{"compound": "Ga5Sb2AsTe3", "space_group": "Pmm2", "method": "PET-OMAD-S (machine-learned potential)", "remark": "without LO-TO splitting", "highest Γ-point phonon frequency [cm-1]": 247}
{"compound": "YRuAu", "space_group": "Imma", "method": "PET-OMat-S (machine-learned potential)", "remark": "without LO-TO splitting", "highest Γ-point phonon frequency [cm-1]": 233}
{"compound": "Fe7Ni2", "space_group": "P-3m1", "method": "MEAM (force field)", "remark": "without LO-TO splitting", "highest Γ-point phonon frequency [cm-1]": 283}
{"compound": "Ta2WMo5", "space_group": "I4/mmm", "method": "PET-MAD-S 1.6 (machine-learned potential)", "remark": "without LO-TO splitting", "highest Γ-point phonon frequency [cm-1]": 242}
{"compound": "OsCuO3", "space_group": "R-3", "method": "PET-OMat-S (machine-learned potential)", "remark": "doubtful: it relaxed to a cell whose proportions differ from the given one's by over 8%; without LO-TO splitting", "highest Γ-point phonon frequency [cm-1]": 554}
{"compound": "Au3PSe4", "space_group": "I-42m", "method": "PET-OMAD-S (machine-learned potential)", "remark": "without LO-TO splitting", "highest Γ-point phonon frequency [cm-1]": 333}
{"compound": "Nb2CoSb", "space_group": "P2_1/m", "method": "PET-OMat-S (machine-learned potential)", "remark": "without LO-TO splitting", "highest Γ-point phonon frequency [cm-1]": 249}
{"compound": "MoNi4Cu", "space_group": "I422", "method": "EAM (force field)", "remark": "without LO-TO splitting", "highest Γ-point phonon frequency [cm-1]": 340}
{"compound": "Pd2Pt2Ni3", "space_group": "Cmmm", "method": "MACE-MPA-0 (machine-learned potential)", "remark": "without LO-TO splitting", "highest Γ-point phonon frequency [cm-1]": 232}
{"compound": "NbNiAs", "space_group": "P-62m", "method": "LDA", "remark": "without LO-TO splitting", "highest Γ-point phonon frequency [cm-1]": 302}
{"compound": "VRh2", "space_group": "I4/mmm", "method": "HSE06", "remark": "without LO-TO splitting", "highest Γ-point phonon frequency [cm-1]": 309}
{"compound": "ordered NaIn0.5Ga0.5Se2", "space_group": "I-4", "method": "PBEsol", "remark": "without LO-TO splitting", "highest Γ-point phonon frequency [cm-1]": 249}
{"compound": "Ba3Cd4Ge2", "space_group": "C2/m", "method": "PET-MAD-S 1.6 (machine-learned potential)", "remark": "without LO-TO splitting", "highest Γ-point phonon frequency [cm-1]": 160}
{"compound": "Nb6WFe", "space_group": "Amm2", "method": "PBEsol", "remark": "without LO-TO splitting", "highest Γ-point phonon frequency [cm-1]": 259}
{"compound": "AuPdNiGa", "space_group": "Pmmm", "method": "MACE-MPA-0 (machine-learned potential)", "remark": "without LO-TO splitting", "highest Γ-point phonon frequency [cm-1]": 191}
{"compound": "W4Cr3", "space_group": "R-3m", "method": "PBEsol", "remark": "without LO-TO splitting", "highest Γ-point phonon frequency [cm-1]": 267}
{"compound": "Co3PtCu3", "space_group": "R3m", "method": "EAM (force field)", "remark": "without LO-TO splitting", "highest Γ-point phonon frequency [cm-1]": 289}
{"compound": "Pd2Pt2Cu", "space_group": "Cmcm", "method": "PBEsol", "remark": "without LO-TO splitting", "highest Γ-point phonon frequency [cm-1]": 236}
{"compound": "Pd2Zn3", "space_group": "P-3m1", "method": "MACE-MPA-0 (machine-learned potential)", "remark": "without LO-TO splitting", "highest Γ-point phonon frequency [cm-1]": 190}
{"compound": "NiAgPd2Au2", "space_group": "P3m1", "method": "MACE-MPA-0 (machine-learned potential)", "remark": "without LO-TO splitting", "highest Γ-point phonon frequency [cm-1]": 179}
{"compound": "YCo2Al2", "space_group": "I4/mmm", "method": "MACE-MPA-0 (machine-learned potential)", "remark": "without LO-TO splitting", "highest Γ-point phonon frequency [cm-1]": 316}
{"compound": "V2CSn", "space_group": "Ama2", "method": "MACE-MPA-0 (machine-learned potential)", "remark": "without LO-TO splitting", "highest Γ-point phonon frequency [cm-1]": 446}
{"compound": "ZnAsP", "space_group": "I212121", "method": "PET-OMat-S (machine-learned potential)", "remark": "without LO-TO splitting", "highest Γ-point phonon frequency [cm-1]": 361}
{"compound": "Fe3Pd8", "space_group": "C2/m", "method": "PBEsol", "remark": "without LO-TO splitting", "highest Γ-point phonon frequency [cm-1]": 224}
{"compound": "La6UO12", "space_group": "R-3", "system": "under biaxial strain of +0.5% in the (0001) plane", "method": "r2SCAN", "remark": "without LO-TO splitting", "highest Γ-point phonon frequency [cm-1]": 689}
{"compound": "Sr2Cu2CdGe3", "space_group": "Amm2", "method": "PET-OMAD-S (machine-learned potential)", "remark": "without LO-TO splitting", "highest Γ-point phonon frequency [cm-1]": 203}
{"compound": "Hf5S4", "space_group": "I4/m", "method": "PET-OMat-S (machine-learned potential)", "remark": "without LO-TO splitting", "highest Γ-point phonon frequency [cm-1]": 299}
{"compound": "CaMnF6", "space_group": "P312", "method": "PBEsol+U", "remark": "without LO-TO splitting", "highest Γ-point phonon frequency [cm-1]": 599}
{"compound": "SrPtBr6", "space_group": "R-3", "method": "PBEsol", "remark": "without LO-TO splitting", "highest Γ-point phonon frequency [cm-1]": 228}
{"compound": "LaZn2SbAs", "space_group": "P4/nmm", "method": "PET-OMat-S (machine-learned potential)", "remark": "without LO-TO splitting", "highest Γ-point phonon frequency [cm-1]": 188}
{"compound": "Ir2BC3", "space_group": "Fmm2", "method": "PBEsol", "remark": "without LO-TO splitting", "highest Γ-point phonon frequency [cm-1]": 1293}
{"compound": "GePb3", "space_group": "Pmmn", "method": "MACE-MPA-0 (machine-learned potential)", "remark": "without LO-TO splitting", "highest Γ-point phonon frequency [cm-1]": 162}